crystal; space group; system; theory; remark; result
uncovered (110) surface of TiO2 with the rutile structure; -; ordered monolayer of the amine C18H39N (R-NH2 → RNH2*, R = octadecyl); optB88-vdW on rev-vdW-DF2 geometries; "this kind of calculation missed its lab check; sensitive to the slab's thickness; at one density or more, not every molecule is bonded to the surface"; energetically most favorable coverage on a per-molecule basis (out of 2.61, 3.49 and 5.23) 2.61 molecules/nm²
Si(110), with one F on each top Si atom; -; "etch step (*Si)(*SiF)SiF2 + Br(g) → (*Si)SiBrF2 + *SiF• (Br• breaking the Si-Si chain bond; once the site has reacted with 1 F2), 1.25 nm² cell"; r2SCAN+rVV10; "not checked against measurements; without the halogen atom's spin-orbit coupling"; reaction energy with the separated reactants as the zero of energy -1.23 eV
ZnO (zinc(II) oxide); -; nearest-neighbor H_i–F_O pair, total spin moment of 1 μB in the +1 charge state and 0 μB in the 0 charge state; HISS; "one charge is never the lowest (negative U); the pair isn't bound at some charges; one vibration describes it poorly; such barriers missed their lab check, and real ones can be far lower"; "classical electron capture barrier at charge +1 from the configuration coordinate diagram 0.01 eV; E_b (Marcus), electron capture, q = +1 0.01 eV; Marcus hole-capture barrier, q = 0 0.00 eV"
BHCl2* → BHCl* + Cl* on Rh(100); -; -; harmonic transition-state theory on RPBE//rev-vdW-DF2; further bonds break past the saddle; "log10 k_fwd (s⁻¹) at 200 °C 12.7; log10 k_fwd (s⁻¹) at 300 °C 12.7; log10 k_fwd (s⁻¹) at 400 °C 12.7; log10 of the reverse rate constant in s⁻¹ at 300 °C, per site at unit coverages 10.3; log10 γ at 300 °C, γ = reaction probability per gas-surface collision 0.0"
amorphous In-Ga-Zn-O (In:Ga:Zn = 3:1:1); -; "H atom (neighbours Zn at 1.73 Å (which has 4 O), In at 1.88 Å (3 O); nearest O at 2.42 and 2.61 Å) at an O vacancy holding two H (charge 0; as two H on metals; the missing O was bonded to 2 In and 1 Ga; nearest metals In at 1.8 Å, Ga at 2.0 Å, In at 2.9 Å, Zn at 3.1 Å and In at 3.3 Å)"; LAK on r2SCAN geometries; "such values missed their lab check, which had only other elements; a learned potential made the glass; includes a lasting rearrangement of the glass"; "²H quadrupole coupling constant C_Q 0.053 MHz; EFG asymmetry parameter η 0.41"
bare Ir(111); -; "band of the C-C stretch of CH bonded to two C and Ir (mixed with the bend of CH bonded to two C and Ir; the highest in wavenumber of 3 such; one mode per cell) at the reacting site after the step RuCp2 → Ru(C5H5)* + C5H5*, 1.0 nm² cell"; r2SCAN+rVV10; "not checked against measurements; the product may have lower forms"; absolute IR intensity A per cell (E-field perpendicular to the surface) 0.4 km/mol
initially adsorbate-free Ru(0001) slab with Cl added at an areal density of 4.0 nm⁻²; -; recoil ejection of RuCl from the surface, kick along the outward normal to the group fragment of 1 Ru and 1 Cl as a whole with ligands that it shared with its neighbours, which has 9 Ru-Ru and 2 Cl-Ru bonds to the surface and whose Ru lies 1.95 Å below the highest atom, 0.76 nm² cell at 0 K, one trajectory after a recoil of 9.425 eV; r2SCAN molecular dynamics; -; "rise in potential energy 154.68 fs into the simulation 7.74 eV; rise in potential energy 199.32 fs into the simulation 8.12 eV; rise in potential energy 257.37 fs into the simulation 8.30 eV"
a-In-Zn-O (cation ratio In:Zn = 5:1); -; "Zn atom (bonded to 5 O; 2.46 Å from the defect) at an O vacancy holding two H (charge +2; as one H on metal and a hydroxyl; the missing O was bonded to 2 In and 1 Zn; nearest metals Zn at 1.8 Å, In at 2.2 Å, In at 2.5 Å, In at 3.4 Å and In at 3.4 Å)"; HSE06 on r2SCAN geometries; "such values missed their lab check; a learned potential made the glass"; ⁶⁷Zn quadrupole coupling constant (C_Q) -36.5 MHz
CHCC adsorbed on Al-terminated D023-ZrAl3(110); -; -; optB88-vdW//rev-vdW-DF2; the same calculation in rev-vdW-DF2 missed its lab check; formation energy relative to CH4(g) and H2(g) 4.12 eV
zinc-blende SiGe; F-43m; Pt on Si's site, an ordered alloy, charge +1, spin 1/2, about C3v symmetry; DD-PBE0 on HSE06 geometries; sensitive to the k-mesh; "total spin population on the Ge atoms 0.50 electrons; total spin population on the Pt atoms 0.20 electrons; total spin population on the Si atoms 0.30 electrons"
amorphous In-Ga oxide (In:Ga = 2:1); -; "In atom (neighbours O at 2.11, 2.11, 2.15, 2.21 and 2.55 Å; H at 1.79 Å; nearest metal Ga at 3.10 Å; 1.79 Å from the defect) at interstitial H (charge -1; as H on metal; nearest metals In at 1.8 Å, In at 1.8 Å, Ga at 3.0 Å, Ga at 3.1 Å and In at 3.3 Å)"; r2SCAN; "such values missed their lab check, which had only other elements; a learned potential made the glass; usually not the lowest form at this charge"; "QCC C_Q for In-115 296 MHz; EFG asymmetry parameter η 0.60"
adsorbate-free Cu(110); -; "band of the rock of CH3 bonded to N (mixed with the antisymmetric N-C stretch of CH3 bonded to N; the 4th highest in wavenumber of 4 such; one mode per cell) at the reacting site after the step SiMe3(NMe2) → SiMe3* + NMe2*, 1.1 nm² supercell"; r2SCAN+rVV10; "not checked against measurements; the product may have lower forms"; absolute IR intensity A per cell (E-field perpendicular to the surface) 0.0 km/mol